Simulation summary

Task: estimate the r2SCAN result for Li7Nb8O24 (space group P1).
Answer: effective mass of electrons at an angle of 6° to [1−10] 14 m0 and effective mass mn* for electrons 29° away from the a axis 21 m0

Q: What does r2SCAN give for Na2Li5Sn4 (space group R-3m)?
A: The G-modulus is 11.5 GPa, the elastic modulus (E) is 30.0 GPa, the Poisson ratio is 0.30, the theoretical density is 3.61 g/cm3, the K is 24.9 GPa and the Ranganathan–Ostoja-Starzewski anisotropy index is 2.4.

Q: What does r2SCAN give for Cm5Nb2O12 (space group C2/m)?
A: The electron occupation of the 2p subshell per oxygen atom is 4.8 and the oxygen 2p band centre (filled states only, valence band top at zero) is -4.36 eV.

Task: estimate the r2SCAN result for HfWMn4 (space group F-43m).
Answer: incompressibility 115 GPa

Task: estimate the r2SCAN result for Sc9HfIn2 (space group P4/mmm).
Answer: magnitude of ms(Hf) with SOC 0.17 μ_B and total spin magnetization with SOC 3.75 μB per formula unit

Q: What does r2SCAN give for Y2MnRu3 (space group R-3m)?
A: The hyperbolic bandwidth is 0.00 eV and the average interband ε₂ between 800 and 2500 nm is 55.

Q: What does r2SCAN give for HoFeC2 (space group Amm2)?
A: The G-modulus is 96.4 GPa, the elastic modulus (E) is 241 GPa, the Poisson ratio is 0.25, the theoretical density is 8.40 g/cm3, the K is 152 GPa and the Ranganathan–Ostoja-Starzewski anisotropy index is 0.49.

Task: estimate the r2SCAN result for Ba2PO3N (space group Pnma).
Answer: shortest P–N distance 1.58 Å, shortest P–O distance 1.58 Å and shortest Ba–O distance 2.71 Å

Q: What does GW (G₀W₀@r²SCAN) give for gallium monoxide (GaO) (space group Imm2)?
A: The calculated band gap is 3.5 eV.

Q: What does r2SCAN give for Sn-119 Moessbauer spectrometry of Mg5In6Sn (space group Immm)?
A: The isomer shift at Sn nuclei (CaSnO3 or SnO2 standard) is 2.70 mm/s, the Sn Mössbauer ΔEQ is -0.58 mm/s, the Vzz(Sn) is 6.86 ×10²¹ V/m² and the EFG asymmetry parameter η at the Sn site is 0.36.

Task: estimate the r2SCAN result for Mg2Pd3 (space group P4/mmm).
Answer: average interband ε₂ between 800 and 2500 nm 28

Task: estimate the r2SCAN result for Hf3AuC (space group Cmcm).
Answer: plasma frequency 3.04 eV, √⟨v_F²⟩ 3.78 ×10⁵ m/s, ρ0 × λ 20.8 ×10⁻¹⁶ Ω m², ωp,min 2.03 eV, largest intraband plasma frequency 3.73 eV and ρλ product along the best axis 14.8 ×10⁻¹⁶ Ω m²

Task: estimate the r2SCAN result for Rb2IrAgH6 (space group P-3m1).
Answer: Vzz(Rb) 5.46 ×10²¹ V/m², EFG asymmetry parameter η at the Rb site 0.00, abs(CQ) for Rb 17.6 MHz, Rb NQR frequency ν_NQR (highest line) 8.81 MHz, Vzz(Ag) -22.8 ×10²¹ V/m² and EFG asymmetry parameter η at the Ag site 0.00

Task: estimate the r2SCAN result for La2RuPd (space group Amm2).
Answer: electron occupation of the 5d subshell per lanthanum atom 2.1, occupied La 5d band center relative to the Fermi level -2.13 eV, electron occupation of the 4f subshell per lanthanum atom 0.2, occupied La 4f band center relative to the Fermi level -1.82 eV, electron occupation of the 4d subshell per ruthenium atom 7.4 and occupied Ru 4d band center relative to the Fermi level -1.82 eV

Task: estimate the r²SCAN+U result for BaCr2O4 (space group Pmmn).
Answer: band gap pressure coefficient 13.5 meV/GPa, calculated dE_g/d ln V -1.73 eV, calculated aV (lowest direct gap) -1.78 eV, log-log slope of magnetic moment versus volume 0.21 and K 128 GPa

Task: estimate the r2SCAN result for Nd5Zr3Ni16As12 (space group P-62m).
Answer: electron occupation of the 5d subshell per neodymium atom 2.4, occupied Nd 5d band center relative to the Fermi level -3.09 eV, electron occupation of the 4d subshell per zirconium atom 3.2, occupied Zr 4d band center relative to the Fermi level -3.06 eV, electron occupation of the 3d subshell per nickel atom 8.9 and occupied Ni 3d band center relative to the Fermi level -2.02 eV